Computed values

Pd2Zr (I4/mmm) was studied in r2SCAN, quasi-harmonic to first order, where its αV/3 at 300 K (r2SCAN) equals 10.74 ×10⁻⁶ K⁻¹, its mean linear CTE (300–1000 K, r2SCAN) equals 11.0 ×10⁻⁶ K⁻¹, its average Grüneisen parameter at 300 K (r2SCAN) equals 2.17 and its isochoric temperature derivative of pressure at 300 K from r2SCAN equals 5.12 MPa/K.